Calculated properties

crystal	case	functional	remark	result
isolated slab with 5 metal-atom layers built from bulk P21/c HfO$_{2}$ in the (100) orientation	clean surface	one-shot HSE06 on r²SCAN+rVV10 orbitals and geometries	not checked against measurements	specific surface energy (mean of both faces) 2.04 J m-2; energy with respect to the bulk monoclinic (P21/c) phase 693.6 meV per cation
t-Hf$_{0.5}$Zr$_{0.5}$O$_{2}$ (001) slab in vacuum (P42/nmc, 4 cation layers)	indices based on a 3.6 × 3.6 × 5.2 Å unit cell, layered Hf/Zr ordering, bare surfaces	HSE06 on r²SCAN+rVV10 geometries	not checked against measurements; it may have no barrier to the lower form; only metastable	specific surface energy (mean of both faces) 1.28 J m-2; energy with respect to the bulk monoclinic (P21/c) phase 637.2 meV per cation; abs(E$_{vac}$(top face) − E$_{vac}$(bottom face)) 0.00 eV